When the band of the torsion of OH bonded to Si (the lower in wavenumber of 2 such; 2 modes per cell) at the reacting site after the step O-SiHCl2* + H2O → O-SiHCl(OH)* + HCl (earlier: SiHCl3 binds at O-H and loses Cl as HCl) on amorphous SiO<sub>2</sub> with 4.1 OH/nm² (1.5 nm² cell) is calculated with rev-vdW-DF2 (remark: not checked against measurements; one small patch, and a learned potential made the glass; the product may have lower forms; less sure, as it couples to atoms that were held), the infrared intensity I<sub>⊥</sub> (per cell, field perpendicular to the surface plane) is 27 km/mol. When the band of the antisymmetric deformation of CH3 bonded to Si (6 modes per cell) at the reacting site after the step O-H* + SiMe3(NMe2) → O-SiMe3* + HNMe2 on (OH + H)/Ge(100)-(2×1) with one pair on every dimer and all pairs oriented alike along the row (1.3 nm² cell) is calculated with r2SCAN+rVV10 (remark: not checked against measurements; this method's intensities are noisy on Si and Ge, and weak ones by twofold or more; the product may have lower forms), the infrared intensity I<sub>⊥</sub> (per cell, field perpendicular to the surface plane) is 3.6 km/mol. We ran DFT-PBEsol on the band of the Al-O stretch of OH bonded to two Al and Hf (mixed with the skeletal bend at Al bonded to six O; motion of the slab's own bonds; one mode per cell) at the reacting site after the step O-H* + HfI4 → O-HfI3* + HI on hydroxyl-covered (0001) face of alpha-Al<sub>2</sub>O<sub>3</sub> with 15.3 bridged OH groups/nm² (1.4 nm² cell) (remark: not checked against measurements; the product may have lower forms; less sure, as it couples to atoms that were held) and found that its infrared intensity I<sub>⊥</sub> (per cell, field perpendicular to the surface plane) is 35 km/mol. We ran rev-vdW-DF2 on the band of the Si-H stretch of SiH bonded to three Si (one mode per cell) at the reacting site before the step Si-H* + SiMe3(NMe2) → Si-SiMe3* + HNMe2 on H-saturated Si(100)-2×1 (two H per dimer, one on each Si) (1.2 nm² cell) (remark: not checked against measurements) and found that its infrared intensity I<sub>⊥</sub> (per cell, field perpendicular to the surface plane) is 17 km/mol. We ran DFT-PBEsol on the band of the rock of CH3 bonded to N (mixed with the umbrella of CH3 bonded to Si; the highest in wavenumber of 4 such; one mode per cell) at the reacting site after the step SiMe3(NMe2) → SiMe3* + NMe2* on bare AlN(10-10) (0.9 nm² cell) (remark: not checked against measurements; the product may have lower forms; rough, from few k-points) and found that its IR intensity per cell summed over both in-plane directions is 3.3 km/mol. We ran r2SCAN+rVV10 on the band of the N-H stretch of hydrogen-bonded NH2 bonded to two Si (the higher in wavenumber of 2 such; one mode per cell) at the reacting site before the step N-MoF5* + NH3 → N-MoF4(NH2)* + HF (earlier: MoF6 binds at N-H and loses F as HF; one surface proton had also moved) on β-Si<sub>3</sub>N<sub>4</sub>(0001) with NH<sub>2</sub> and NH coverages of 6.0 and 6.0 nm⁻² (1.5 nm² cell) (remark: not checked against measurements) and found that its infrared intensity I<sub>⊥</sub> (per cell, field perpendicular to the surface plane) is 150 km/mol. When the band of the bend of SiH bonded to two C and Si (the lower in wavenumber of 2 such; one mode per cell) at the reacting site after the step C2H2(g) → C2H2* (at the two atoms of one dimer (bare Si and bare Si)) on otherwise H-covered 3C-SiC(001)-2×1 (1.5 nm² cell) is calculated with rev-vdW-DF2 (remark: not checked against measurements; the product may have lower forms; less sure, as it couples to atoms that were held), the infrared intensity I<sub>⊥</sub> (per cell, field perpendicular to the surface plane) is 0.2 km/mol. We ran DFT-PBEsol on the band of the O-H stretch of hydrogen-bonded OH bonded to two Hf (one mode per cell) at the reacting site before the step O-H* + SiMe3Cl → O-SiMe3* + HCl on hydroxylated monoclinic HfO<sub>2</sub>(-111) with terminal and bridging OH densities of 2.3 and 2.3 nm⁻² respectively (1.3 nm² cell) (remark: not checked against measurements) and found that its infrared intensity I<sub>⊥</sub> (per cell, field perpendicular to the surface plane) is 47 km/mol. When the band of the O-H stretch of hydrogen-bonded OH bonded to Si (mixed with the N-H stretch of hydrogen-bonded NH bonded to two Si; the lower in wavenumber of 2 such; one mode per cell) on Si<sub>2</sub>N<sub>2</sub>O (amorphous surface, NH<sub>2</sub>: 1.7 nm⁻², OH: 3.4 nm⁻², NH: 3.4 nm⁻²) (1.2 nm² cell) is calculated with DFT-PBEsol (remark: not checked against measurements; one small patch, and a learned potential made the glass; rough, from few k-points), the IR intensity per cell summed over both in-plane directions is 1100 km/mol.